Simulation summary

We ran DFT-r2SCAN on Gd$_{12}$Ru$_2$Cu$_3$Ag$_2$ (space group Imm2, no. 44) (remark: the magnetic order is undecided) and found that its net magnetic moment μ is 4.82 μB/atom.
We ran DFT-r2SCAN on Cu$_2$Zn$_3$F$_{12}$ (space group R$\bar{3}$, no. 148) and found that its mean atomic volume is 11.3 Å³/atom.
When Rb$_2$Cu$_2$TiS$_4$ (space group P4$_2$/mcm, no. 132) is calculated with r²SCAN+rVV10, the net magnetic moment μ is 0.00 μB/atom.
We ran DFT-r2SCAN on ScRe$_3$OsSi$_2$ (space group Amm2, no. 38) and found that its formation energy is -0.49 eV atom⁻¹.